First-principles data

tetragonal NbAlSr2O6 [P4/mmm], (100) plane strained biaxially by -3%, remaining dimensions unchanged / PBEsol (remark: doubtful) / electron effective mass: 0.39 m0
trigonal Bi3ScO6 [P-3m1] / AM05 / electron effective mass: 0.56 m0
tetragonal ZrCdO2Br2 [P4mm], external pressure of 4 GPa / PBE+D3(BJ) / electron effective mass: 0.36 m0
hexagonal WMoS4 [P-6m2] / GLLB-SC (remark: doubtful) / electron effective mass: 0.62 m0